DFT results

InSe (P63mc)
functional: DFT-LDA
mean atomic volume: 28 A^3/atom

AlCo3Ni4 (#10)
functional: DFT (PBEsol)
density of electronic states g(E) within roughly 0.2 eV on either side of the Fermi level: 1.186 states/eV per atom
spin polarisation of the electronic states near the Fermi level: -66.17 %
largest on-site spin moment: 1.468 μB

CdO3Zn2 (#156), biaxial ε_∥ = +2.25%, (10-10) plane
functional: BEEF-vdW
computed VBM–CBM gap: 0.0 eV

Cl2F3ISi (#64), P = 2 GPa
functional: PET-MAD-S 1.6+D3(BJ) (machine-learned potential)
remark: without LO-TO splitting
highest Γ-point phonon frequency: 1026 cm⁻¹

HfO10TiZr3 (#160)
functional: BEEF-vdW
computed VBM–CBM gap: 2.1 eV

C18H19F2FeN6O3S2 (#9)
functional: r²SCAN+rVV10
remark: doubtful: the run may have ended in a false, metastable or unconverged electronic or spin state
polycrystalline shear modulus in the Voigt-Reuss-Hill approximation: 6.08 GPa
Hill-averaged Young's modulus: 16.28 GPa
largest on-site spin moment: 3.820 μB

Mo2Ru2W (#107)
functional: r2SCAN meta-GGA
density of electronic states g(E) within roughly 0.2 eV on either side of the Fermi level: 0.888 states/eV per atom

CsSScSe (#160)
functional: MS2
mean atomic volume: 28 A^3/atom

Bi2FeO6Ru (#166)
functional: rSCAN
computed VBM–CBM gap: 0.0 eV

Ta2GaCl6 (C2/m), -0.5% biaxial strain in the (001) plane
functional: rev-vdW-DF2
density of electronic states g(E) within roughly 0.2 eV on either side of the Fermi level: 0.180 states/eV per atom
strain energy per atom: 0.465 meV/atom
average in-plane normal stress (+ tensile, − compressive): -0.387 GPa

AlAsCdTe (#160)
functional: DFT (PBEsol)
mean atomic volume: 28 A^3/atom

AgBa2Pd2 (#15), same cell size and shape as Sr2Pd2Ag
functional: HSE12
computed VBM–CBM gap: 0.0 eV

Ir5MnV4 (#123)
functional: MACE-MPA-0 (machine-learned potential)
mean atomic volume: 14 A^3/atom

Mn3S2Te (#186), same cell size and shape as Mg3S2Te
functional: GAM
largest on-site spin moment: 4.519 μB

TaZn7 (#225), uniaxially strained by +3% along [111], zero transverse strain
functional: OFR2
density of electronic states g(E) within roughly 0.2 eV on either side of the Fermi level: 0.285 states/eV per atom
σ_uniaxial (tensile > 0): 5.085 GPa

Mo3S5Se (P3m1)
functional: HSE06+D3(BJ)
remark: doubtful: it includes the strain energy of another functional's geometry
heat of formation: -1.0 eV/atom